Calculated properties

- ScInAl<sub>6</sub>N<sub>8</sub> in Cm, monoclinic: HSE03 (remark: doubtful: it includes the strain energy of another functional's geometry) mixing energy relative to InAl<sub>3</sub>N<sub>4</sub> and ScAl<sub>3</sub>N<sub>4</sub> in the P3m1 structure -6.952 meV atom⁻¹